DFT results

| formula | symmetry | functional | result |
|---|---|---|---|
| Na3Al(HPO4)(PO4)(OH) | C2/m | r2SCAN | rms displacement u_rms of Na along [100] at T = 298 K 0.149 angstrom; √⟨u_b²⟩ of Na at 298 K 0.134 angstrom; r.m.s. amplitude of thermal vibration of Na along the c-axis at T = 298 K 0.171 angstrom; rms displacement u_rms of Al along [100] at T = 298 K 0.077 angstrom; √⟨u_b²⟩ of Al at 298 K 0.066 angstrom; r.m.s. amplitude of thermal vibration of Al along the c-axis at T = 298 K 0.079 angstrom |
| LaCoAl4 | Pmma | r2SCAN | rms displacement u_rms of La along [100] at T = 298 K 0.089 angstrom; √⟨u_b²⟩ of La at 298 K 0.072 angstrom; r.m.s. amplitude of thermal vibration of La along the c-axis at T = 298 K 0.072 angstrom; rms displacement u_rms of Co along [100] at T = 298 K 0.067 angstrom; √⟨u_b²⟩ of Co at 298 K 0.064 angstrom; r.m.s. amplitude of thermal vibration of Co along the c-axis at T = 298 K 0.077 angstrom |
| As2O2Cl6 | P21/c | r2SCAN+rVV10 | rms displacement u_rms of Cl along [100] at T = 298 K 0.189 angstrom; √⟨u_b²⟩ of Cl at 298 K 0.201 angstrom; r.m.s. amplitude of thermal vibration of Cl along the c-axis at T = 298 K 0.198 angstrom |
| Ba2PbB6O12 | R-3c | r2SCAN | r.m.s. amplitude of thermal vibration of Ba along the c-axis at T = 298 K 0.139 angstrom; r.m.s. amplitude of thermal vibration of Ba transverse to the c-axis at T = 298 K 0.098 angstrom; r.m.s. amplitude of thermal vibration of Pb along the c-axis at T = 298 K 0.132 angstrom; r.m.s. amplitude of thermal vibration of Pb transverse to the c-axis at T = 298 K 0.100 angstrom; r.m.s. amplitude of thermal vibration of B along the c-axis at T = 298 K 0.146 angstrom; r.m.s. amplitude of thermal vibration of B transverse to the c-axis at T = 298 K 0.095 angstrom |
| Hf3NiPd3As4 | Pm | r2SCAN | rms displacement u_rms of Pd along [100] at T = 298 K 0.088 angstrom; √⟨u_b²⟩ of Pd at 298 K 0.085 angstrom; r.m.s. amplitude of thermal vibration of Pd along the c-axis at T = 298 K 0.079 angstrom; rms displacement u_rms of As along [100] at T = 298 K 0.075 angstrom; √⟨u_b²⟩ of As at 298 K 0.073 angstrom; r.m.s. amplitude of thermal vibration of As along the c-axis at T = 298 K 0.075 angstrom |
| La2CuRhO6 | R-3 | r2SCAN | r.m.s. amplitude of thermal vibration of La along the c-axis at T = 298 K 0.083 angstrom; r.m.s. amplitude of thermal vibration of La transverse to the c-axis at T = 298 K 0.076 angstrom; r.m.s. amplitude of thermal vibration of Cu along the c-axis at T = 298 K 0.065 angstrom; r.m.s. amplitude of thermal vibration of Cu transverse to the c-axis at T = 298 K 0.065 angstrom; r.m.s. amplitude of thermal vibration of Rh along the c-axis at T = 298 K 0.060 angstrom; r.m.s. amplitude of thermal vibration of Rh transverse to the c-axis at T = 298 K 0.059 angstrom |
| CsCdAuS2 | Cmme | r2SCAN+rVV10 | rms displacement u_rms of Cs along [100] at T = 298 K 0.198 angstrom; √⟨u_b²⟩ of Cs at 298 K 0.154 angstrom; r.m.s. amplitude of thermal vibration of Cs along the c-axis at T = 298 K 0.151 angstrom; rms displacement u_rms of Cd along [100] at T = 298 K 0.127 angstrom; √⟨u_b²⟩ of Cd at 298 K 0.143 angstrom; r.m.s. amplitude of thermal vibration of Cd along the c-axis at T = 298 K 0.181 angstrom |
| InGeF7 | P21 | r2SCAN | rms displacement u_rms of In along [100] at T = 298 K 0.083 angstrom; √⟨u_b²⟩ of In at 298 K 0.068 angstrom; r.m.s. amplitude of thermal vibration of In along the c-axis at T = 298 K 0.084 angstrom; rms displacement u_rms of Ge along [100] at T = 298 K 0.074 angstrom; √⟨u_b²⟩ of Ge at 298 K 0.069 angstrom; r.m.s. amplitude of thermal vibration of Ge along the c-axis at T = 298 K 0.073 angstrom |
| BaPtTe | P63/mmc, #194 | r2SCAN+rVV10 | r.m.s. amplitude of thermal vibration of Ba along the c-axis at T = 298 K 0.096 angstrom; r.m.s. amplitude of thermal vibration of Ba transverse to the c-axis at T = 298 K 0.105 angstrom; r.m.s. amplitude of thermal vibration of Pt along the c-axis at T = 298 K 0.110 angstrom; r.m.s. amplitude of thermal vibration of Pt transverse to the c-axis at T = 298 K 0.105 angstrom; r.m.s. amplitude of thermal vibration of Te along the c-axis at T = 298 K 0.112 angstrom; r.m.s. amplitude of thermal vibration of Te transverse to the c-axis at T = 298 K 0.086 angstrom |
| MgFeF4 | Cmmm | r2SCAN+U | rms displacement u_rms of F along [100] at T = 298 K 0.120 angstrom; √⟨u_b²⟩ of F at 298 K 0.103 angstrom; r.m.s. amplitude of thermal vibration of F along the c-axis at T = 298 K 0.092 angstrom |
| BaMg2(AsO4)2 | R-3, #148 | r2SCAN | r.m.s. amplitude of thermal vibration of O along the c-axis at T = 298 K 0.099 angstrom; r.m.s. amplitude of thermal vibration of O transverse to the c-axis at T = 298 K 0.086 angstrom |
| Cu2NiSnO4 | P2/m | r2SCAN+U | rms displacement u_rms of Cu along [100] at T = 298 K 0.129 angstrom; √⟨u_b²⟩ of Cu at 298 K 0.127 angstrom; r.m.s. amplitude of thermal vibration of Cu along the c-axis at T = 298 K 0.073 angstrom; rms displacement u_rms of Ni along [100] at T = 298 K 0.064 angstrom; √⟨u_b²⟩ of Ni at 298 K 0.069 angstrom; r.m.s. amplitude of thermal vibration of Ni along the c-axis at T = 298 K 0.077 angstrom |
| Zr2FeNiSb2 | I-42d, #122 | r2SCAN | r.m.s. amplitude of thermal vibration of Zr along the c-axis at T = 298 K 0.063 angstrom; r.m.s. amplitude of thermal vibration of Zr transverse to the c-axis at T = 298 K 0.063 angstrom; r.m.s. amplitude of thermal vibration of Fe along the c-axis at T = 298 K 0.062 angstrom; r.m.s. amplitude of thermal vibration of Fe transverse to the c-axis at T = 298 K 0.062 angstrom; r.m.s. amplitude of thermal vibration of Ni along the c-axis at T = 298 K 0.068 angstrom; r.m.s. amplitude of thermal vibration of Ni transverse to the c-axis at T = 298 K 0.067 angstrom |
| ErCrO3 | Pnma | r2SCAN+U | rms displacement u_rms of O along [100] at T = 298 K 0.068 angstrom; √⟨u_b²⟩ of O at 298 K 0.072 angstrom; r.m.s. amplitude of thermal vibration of O along the c-axis at T = 298 K 0.070 angstrom |
| Ti2VC2 | C2/m, #12 | r2SCAN | rms displacement u_rms of C along [100] at T = 298 K 0.059 angstrom; √⟨u_b²⟩ of C at 298 K 0.060 angstrom; r.m.s. amplitude of thermal vibration of C along the c-axis at T = 298 K 0.060 angstrom |
| KVOF4 | P21/c, #14 | r2SCAN | rms displacement u_rms of K along [100] at T = 298 K 0.169 angstrom; √⟨u_b²⟩ of K at 298 K 0.164 angstrom; r.m.s. amplitude of thermal vibration of K along the c-axis at T = 298 K 0.174 angstrom; rms displacement u_rms of V along [100] at T = 298 K 0.149 angstrom; √⟨u_b²⟩ of V at 298 K 0.129 angstrom; r.m.s. amplitude of thermal vibration of V along the c-axis at T = 298 K 0.117 angstrom |